DFT results

At the r²SCAN+rVV10 level, a freestanding Hf0.5Zr0.5O2 membrane with (110) faces and 4 cation layers, derived from the centrosymmetric Pbcn polymorph (indices in the a, b, c = 5.0, 5.7, 5.2 Å setting, Hf/Zr alternating plane by plane, after adsorption of 2 H2O per side per 39 Å² cell) (remark: not checked against measurements) shows a mean cation–anion bond length in cation layer 1 (numbered from the surface, average of the two faces) of 2.086 angstrom and a mean cation–anion bond length in cation layer 2 (numbered from the surface, average of the two faces) of 2.090 angstrom.
At the r²SCAN+rVV10 level, a freestanding rutile-type TiO2 (P42/mnm) nanosheet with (101) faces and a thickness of 6 cation layers (2×1 cell, 1 × (O → 2 Cl) on each face, 50 Å² cell) (remark: not checked against measurements) shows a mean cation–anion bond length in cation layer 1 (numbered from the surface, average of the two faces) of 1.919 angstrom, a mean cation–anion bond length in cation layer 2 (numbered from the surface, average of the two faces) of 1.940 angstrom and a mean cation–anion bond length in cation layer 3 (numbered from the surface, average of the two faces) of 1.948 angstrom.
According to r²SCAN+rVV10, a free-standing (100) film of 8 cation layers cut from tetragonal (P42/nmc) HfO2 (indexed on a 3.6 × 3.6 × 5.2 Å cell, 2×1 cell, bare) (remark: not checked against measurements; it may have no barrier to the lower form; only metastable) has a mean cation–anion bond length in cation layer 1 (numbered from the higher-vacuum-level side) of 2.052 angstrom, a mean cation–anion bond length in cation layer 2 (numbered from the higher-vacuum-level side) of 2.133 angstrom, a mean cation–anion bond length in cation layer 3 (numbered from the higher-vacuum-level side) of 2.138 angstrom, a mean cation–anion bond length in cation layer 4 (numbered from the higher-vacuum-level side) of 2.141 angstrom, a mean cation–anion bond length in cation layer 5 (numbered from the higher-vacuum-level side) of 2.139 angstrom and a mean cation–anion bond length in cation layer 6 (numbered from the higher-vacuum-level side) of 2.156 angstrom.
At the r²SCAN+rVV10 level, an unsupported monoclinic θ-Al2O3(-201) film (C2/m, 6 cation layers) (planes indexed in a 11.8 × 2.9 × 5.6 Å lattice, (2×1) surface mesh, loading of 4 H2O/41 Å² on each face) (remark: not checked against measurements) shows a mean cation–anion bond length in cation layer 1 (numbered from the surface, average of the two faces) of 1.844 angstrom, a mean cation–anion bond length in cation layer 2 (numbered from the surface, average of the two faces) of 1.847 angstrom and a mean cation–anion bond length in cation layer 3 (numbered from the surface, average of the two faces) of 1.851 angstrom.